Computed values

r²SCAN predicts that ScHfCoRh (F-43m, cubic) has a K_0 of 149 GPa.
r²SCAN predicts that Gd6MoO12 (R-3) has a K_0 of 149 GPa.
r²SCAN predicts that Pd3Pt4Cu (C2/m) has a K_0 of 226 GPa.
r²SCAN+rVV10 predicts that BaSrPdAl (R3m, rhombohedral) has a K_0 of 19 GPa.
r²SCAN predicts that Au3Zn4 (Immm, orthorhombic) has a K_0 of 123 GPa.
r²SCAN gives Na2Cu2ZrS4 (C2/m, monoclinic) a K_0 of 54 GPa.
r²SCAN+rVV10 predicts that SrCa2SnS4 (P2/m, monoclinic) has a K_0 of 60 GPa.
r²SCAN gives CaNb2Rh3 (P4/mmm) a K_0 of 100 GPa.